Simulation summary

Calculations on InP(110) covered by CaO$_{2}$(001) with r2SCAN+rVV10 with HSE06 band edges yield a valence band offset of the film with respect to the substrate of -1.54 eV and a conduction band offset of the film with respect to the substrate of 2.19 eV. Calculations on TiO$_{2}$(101) (I4$_{1}$/amd) covered by MgBr$_{2}$(0001) with r2SCAN+rVV10 with HSE06 band edges yield a valence band offset of the film with respect to the substrate of 0.511 eV and a conduction band offset of the film with respect to the substrate of 2.38 eV. Calculations on C2/c Ta2O5(100) on R-3 CaSnO3(0001) with r2SCAN+rVV10 with HSE06 band edges yield a valence band offset of the film with respect to the substrate of -0.704 eV and a conduction band offset of the film with respect to the substrate of -0.821 eV. Calculations on ZnTe(110) covered by hexagonal Si$_{3}$N$_{4}$(11$\bar{2}$0) with r2SCAN+rVV10 with HSE06 band edges yield a valence band offset of the film with respect to the substrate of -2.47 eV and a conduction band offset of the film with respect to the substrate of 1.29 eV. Calculations on RbTbS$_{2}$(10$\bar{1}$4) covered by BaF$_{2}$(110) with r2SCAN+rVV10 with HSE06 band edges (remark: 4f levels left out) yield a valence band offset of the film with respect to the substrate of -4.30 eV and a conduction band offset of the film with respect to the substrate of 1.41 eV. With r2SCAN+rVV10 with HSE06 band edges, we obtain for P63mc GaN(10-10) on R-3c AlF3(01-12) a valence band offset of the film with respect to the substrate of 5.26 eV and a conduction band offset of the film with respect to the substrate of -2.29 eV. Calculations on LaSF(001) covered by CaS(100), coincidence cell 2 with r2SCAN+rVV10 with HSE06 band edges yield a valence band offset of the film with respect to the substrate of 1.20 eV and a conduction band offset of the film with respect to the substrate of 2.24 eV. Calculations on K$_{2}$PdCl$_{4}$(201) covered by Cu$_{2}$O(110) with r2SCAN+rVV10 with HSE06 band edges yield a valence band offset of the film with respect to the substrate of 1.64 eV and a conduction band offset of the film with respect to the substrate of 0.540 eV.